{"formula": "wurtzite aluminum nitride", "case": "Be dopant on an Al site neighboring a Sc dopant on an Al site, charge +1, C1 symmetry", "xc": "RPBE at r2SCAN's lattice", "mean distance from Be to 3 N neighbours (for the defect's Be, 72-site cell, one k-point) [Å]": 1.699}
{"formula": "wurtzite gallium nitride", "case": "Be dopant on a Ga site neighboring a missing N atom, charge +2, Cs symmetry", "xc": "HSE06 at r2SCAN's lattice", "mean distance from Be to 3 N neighbours (for the defect's Be) [Å]": 1.701}